formula	case	theory	remark	C_Q(¹⁷O) [MHz]	quadrupole asymmetry parameter η
low-density amorphous InGaZnO$_4$ (5.53 g/cm³)	O atom (bonded to 1 Ga and 3 Zn; 2.89 Å from the defect) at an O vacancy holding two H (charge +2; as one H on metal and a hydroxyl; the missing O was bonded to 1 Ga and 2 Zn; nearest metals Ga at 2.1 Å, Zn at 2.2 Å, Zn at 2.5 Å, Zn at 3.3 Å and Ga at 3.9 Å)	DFT-r2SCAN	such values missed their lab check; a learned potential made the glass	-1.22	0.57